{"compound": "KFrPo2", "space_group": "#187", "method": "r²SCAN+rVV10", "electrons per atom (filled shells, K 3p)": 6.0, "band centre from the valence band top (filled shells, K 3p) [eV]": -14.16, "electrons per atom (filled shells, Po 6p)": 4.7, "band centre from the valence band top (filled shells, Po 6p) [eV]": -1.30}
{"compound": "Np2CdF11", "space_group": "#72", "method": "r²SCAN+U", "electrons per atom (filled shells, F 2p)": 5.5, "band centre from the Fermi level (filled shells, F 2p) [eV]": -4.02}